| compound | space group | system | method | remark | effective mass of electrons [m_0] |
|---|---|---|---|---|---|
| Be2ZnCd5S8 | C2 | - | SG4 | - | 0.19 |
| In2GaPAs2 | I-4m2, tetragonal | - | DFT (r2SCAN) | - | 0.04 |
| Rb2Sb2TeSe3 | P1, triclinic | - | DFT (r2SCAN) | - | 0.48 |
| C16H8O3 | P212121, orthorhombic | - | rVV10 | - | 2.12 |
| silyl fluoride (SiH3F) | P21/c, monoclinic | +2.25% shear strain between [001] and [010] | HSE06+D3 | - | 0.98 |
| carbon dioxide (CO2) | R-3c, rhombohedral | at 2 GPa | DFT (LDA) | - | 0.74 |
| InAl3As2P2 | Pm, monoclinic | on the lattice of GaAl3As2P2 | DFT (r2SCAN) | doubtful | 0.32 |
| Mo2VReS8 | Imm2 | -2.4% biaxial strain in the (010) plane | rev-vdW-DF2 | - | 0.63 |
| Cd2Zn2Se3Te | C2 | +1% biaxial strain in the (001) plane, other dimensions held | DFT (PBEsol) | - | 0.06 |
| BaAl2Sn2O8 | P-3, trigonal | - | HSEsol | - | 0.46 |
| Rb2MgCdF6 | Fm-3m, cubic | +2% biaxial strain in the (001) plane | hybrid DFT (HSE06) | - | 0.53 |
| AuInSnTe4 | I-4, tetragonal | - | r2SCAN+rVV10 | - | 0.07 |
| C12H10Cl2HgN2O4 | P-1 | -4.5% biaxial strain in the (001) plane, other dimensions held | HSE06+D3 | - | 4.39 |
| FeC4O4 | Ibam | +1% uniaxial strain along [100] | r2SCAN+rVV10 | doubtful | 6.64 |
| Ta4Ir5P5 | I-4, tetragonal | - | DFT (PBEsol) | doubtful | 0.38 |
| InGa6P7 | R3m | - | DFT (r2SCAN) | doubtful | 0.21 |